DFT results

* gas-phase ion-pair formation e⁻ + ZrCl3(OSiMe3) → ZrCl2(OSiMe3)⁺ (rearranged) + Cl⁻ + e⁻: ωB97M-V//ωB97X-D3(BJ) (remark: not checked against measurements) thermochemical threshold energy at 0 K 8.10 eV
* the gas-phase dissociative ionization e⁻ + FNO → NF⁺ + O + 2 e⁻: r²SCAN-D4//ωB97X-D3(BJ) (remark: not checked against measurements) thermochemical threshold energy at 0 K 18.20 eV
* ZrCl₃ + rearranged SiH₃O⁺ + 2e⁻ channel in the electron ionization of gas-phase ZrCl₃(OSiH₃): ωB97M-V//ωB97X-D3(BJ) (remark: not checked against measurements) thermochemical threshold energy at 0 K 11.78 eV
* gas-phase dissociative ionization e⁻ + MoCpMe(CO) → MoMe(CO)⁺ + Cp + 2 e⁻: PBE0-D3(BJ)//ωB97X-D3(BJ) (remark: not checked against measurements; a ground state's spin is unsure) thermochemical threshold energy at 0 K 10.72 eV
* gas-phase dissociative electron attachment e⁻ + Si(OH)(OMe)3 → Si(OH)(OMe)2⁻ + OCH3: PBE0-D3(BJ)//ωB97X-D3(BJ) (remark: not checked against measurements) thermochemical threshold energy at 0 K 3.72 eV
* gas-phase dissociative electron attachment e⁻ + SiMe(OSiH3) → Si(OSiH3) + CH3⁻: CCSD(T)//ωB97X-D3(BJ) (remark: not checked against measurements) thermochemical threshold energy at 0 K 3.10 eV
* SbCl₂ + O⁺ + 2e⁻ channel in the electron ionization of gas-phase SbOCl₂: B2GP-PLYP-D3(BJ)//ωB97X-D3(BJ) (remark: not checked against measurements) thermochemical threshold energy at 0 K 16.49 eV
* gas-phase dissociative electron attachment e⁻ + SiCpF3 → SiF3 + Cp⁻: PBE0-D3(BJ)//ωB97X-D3(BJ) (remark: not checked against measurements) thermochemical threshold energy at 0 K 1.62 eV
* reaction Ru(OAc)₂(g) + e⁻ → Ru(OAc)(g) + OAc⁻(g): ωB97M-V//ωB97X-D3(BJ) (remark: not checked against measurements) thermochemical threshold energy at 0 K 1.33 eV
* F⁻ formation from gaseous YFCl₂ by electron-induced ion-pair dissociation, leaving YCl₂⁺: B2GP-PLYP-D3(BJ)//ωB97X-D3(BJ) (remark: not checked against measurements) thermochemical threshold energy at 0 K 9.98 eV
* the gas-phase dissociative electron attachment e⁻ + iPr → CH3CH + CH3⁻, parent molecule: isopropyl radical: PBE0-D3(BJ)//ωB97X-D3(BJ) (remark: not checked against measurements; a ground state's spin is unsure) thermochemical threshold energy at 0 K 4.24 eV
* TaOF₂ + F⁺ + 2e⁻ channel in the electron ionization of gas-phase TaOF₃: B2GP-PLYP-D3(BJ)//ωB97X-D3(BJ) (remark: not checked against measurements) thermochemical threshold energy at 0 K 23.91 eV
* gas-phase DEA reaction WF₃Cl + e⁻ → WF₂Cl + F⁻: PBE0-D3(BJ)//ωB97X-D3(BJ) (remark: not checked against measurements; a ground state's spin is unsure) thermochemical threshold energy at 0 K 1.69 eV
* gas-phase dissociative ionization e⁻ + AlH(NEt2) → Al(NEt2) + H⁺ + 2 e⁻: B2GP-PLYP-D3(BJ)//ωB97X-D3(BJ) (remark: not checked against measurements) thermochemical threshold energy at 0 K 15.33 eV
* gas-phase dissociative ionization e⁻ + Mo(MeCp)(CO)2 → Mo(MeCp)(CO) + CO⁺ + 2 e⁻: r²SCAN-D4//ωB97X-D3(BJ) (remark: not checked against measurements; a ground state's spin is unsure) thermochemical threshold energy at 0 K 16.22 eV
* gas-phase ion-pair formation e⁻ + SiEt2Cl2 → SiEt2Cl⁺ + Cl⁻ + e⁻: PBE0-D3(BJ)//ωB97X-D3(BJ) (remark: not checked against measurements) thermochemical threshold energy at 0 K 7.89 eV
* F⁻ formation from gaseous CF₂ClCF₂Cl by electron-induced ion-pair dissociation, leaving CF₂ClCFCl⁺, parent molecule: 1,2-dichlorotetrafluoroethane: CCSD(T)//ωB97X-D3(BJ) (remark: not checked against measurements) thermochemical threshold energy at 0 K 10.32 eV
* gas-phase DEA reaction AlHCl + e⁻ → AlH + Cl⁻: CCSD(T)//ωB97X-D3(BJ) (remark: not checked against measurements) thermochemical threshold energy at 0 K 0.07 eV
* gas-phase dissociative electron attachment e⁻ + i-C4H10 → iPr⁻ + CH3, parent molecule: isobutane: B2GP-PLYP-D3(BJ)//ωB97X-D3(BJ) (remark: not checked against measurements) thermochemical threshold energy at 0 K 3.93 eV
* BHBr + Br⁺ + 2e⁻ channel in the electron ionization of gas-phase BHBr₂: ωB97M-V//ωB97X-D3(BJ) (remark: not checked against measurements) thermochemical threshold energy at 0 K 16.11 eV
* the gas-phase dissociative ionization e⁻ + CuCl(CO) → Cu(CO) + Cl⁺ + 2 e⁻: B2GP-PLYP-D3(BJ)//ωB97X-D3(BJ) (remark: not checked against measurements) thermochemical threshold energy at 0 K 18.00 eV
* gas-phase dissociative ionization e⁻ + GeMe3(vinyl) → GeMe2(vinyl) + CH3⁺ + 2 e⁻: B2GP-PLYP-D3(BJ)//ωB97X-D3(BJ) (remark: not checked against measurements) thermochemical threshold energy at 0 K 13.12 eV
* GaH + F⁺ + 2e⁻ channel in the electron ionization of gas-phase GaHF: CCSD(T)//ωB97X-D3(BJ) (remark: not checked against measurements) thermochemical threshold energy at 0 K 21.32 eV
* the gas-phase dissociative ionization e⁻ + RhCl(CO) → RhCl⁺ + CO + 2 e⁻: CCSD(T)//ωB97X-D3(BJ) (remark: not checked against measurements; a ground state's spin is unsure) thermochemical threshold energy at 0 K 10.90 eV
* gas-phase dissociative ionization e⁻ + In(C5Me5)Me → InMe + C5Me5⁺ + 2 e⁻: B2GP-PLYP-D3(BJ)//ωB97X-D3(BJ) (remark: not checked against measurements) thermochemical threshold energy at 0 K 7.83 eV
* dissociative electron attachment to gas-phase AsCl₂(NCO) yielding AsCl(NCO)⁻ + Cl: ωB97M-V//ωB97X-D3(BJ) (remark: not checked against measurements) thermochemical threshold energy at 0 K 1.35 eV
* gas-phase dissociative ionization e⁻ + GeMeF3 → GeF3⁺ + CH3 + 2 e⁻: r²SCAN-D4//ωB97X-D3(BJ) (remark: not checked against measurements) thermochemical threshold energy at 0 K 13.59 eV
* gas-phase dissociative ionization e⁻ + HNEt2 → NEt2 + H⁺ + 2 e⁻, parent molecule: diethylamine: B2GP-PLYP-D3(BJ)//ωB97X-D3(BJ) (remark: this method's mean absolute error is over its lab check's limit) thermochemical threshold energy at 0 K 17.45 eV
* H⁻ formation from gaseous Mo(O)HCl by electron-induced ion-pair dissociation, leaving MoOCl⁺: PBE0-D3(BJ)//ωB97X-D3(BJ) (remark: not checked against measurements) thermochemical threshold energy at 0 K 10.55 eV
* gas-phase dissociative ionization e⁻ + BMe2(O2CH) → BMe(O2CH)⁺ + CH3 + 2 e⁻: r²SCAN-D4//ωB97X-D3(BJ) (remark: not checked against measurements) thermochemical threshold energy at 0 K 10.43 eV
* the gas-phase dissociative electron attachment e⁻ + Ta(O)H(OiPr)2 → TaO(OiPr)2⁻ + H: ωB97M-V//ωB97X-D3(BJ) (remark: not checked against measurements) thermochemical threshold energy at 0 K 2.48 eV
* dissociative electron attachment to gas-phase SnHCl yielding SnH⁻ + Cl: PBE0-D3(BJ)//ωB97X-D3(BJ) (remark: not checked against measurements) thermochemical threshold energy at 0 K 2.63 eV